reaction Al(hfac)* → Al* + hfac* on Ru(0001), hfac: hexafluoroacetylacetonate / rev-vdW-DF2 (remark: this method puts whole depositions too far uphill) / reaction energy with each species adsorbed separately 1.08 eV
H-transfer step from adsorbed NH<sub>2</sub>NH to the Mo(111) surface, NH<sub>2</sub>NH* → NH<sub>2</sub>N* + H* / RPBE//rev-vdW-DF2 (remark: not checked against measurements) / reaction energy with each species adsorbed separately -0.13 eV